Calculated properties

Li2Ti5B12 [R-3m]; r²SCAN+rVV10; net moment: 0.00 μB/atom
Nb2Cr3Ni7P11S2 [P3m1]; r2SCAN meta-GGA; net moment: 0.00 μB/atom
LaInSe2 [R-3m]; r2SCAN meta-GGA; net moment: 0.00 μB/atom
Y3BO6 (yttrium oxyborate) [Pnma]; HSE06 hybrid DFT; net moment: 0.00 μB/atom
Ta6Ni9Pt2CuCd2 [P4mm]; r2SCAN meta-GGA; net moment: 0.00 μB/atom
YClF2 [Cmcm]; HSE06+D3; net moment: 0.00 μB/atom
Mg2ZnO3 [Cmcm]; HSE06 hybrid DFT; net moment: 0.00 μB/atom
ScGa3O6 [Pna2_1]; r2SCAN meta-GGA; net moment: 0.00 μB/atom
ordered InSb0.2As0.8 [I-4]; HSE06 hybrid DFT; net moment: 0.00 μB/atom
Ca3Mg8RuRh3 [I4/mmm]; r2SCAN meta-GGA; net moment: 0.00 μB/atom
BaLaTh2Sb3Te [P4/mmm]; r2SCAN meta-GGA; net moment: 0.00 μB/atom
Y3ThCu8 [Pmm2]; r2SCAN meta-GGA; net moment: 0.00 μB/atom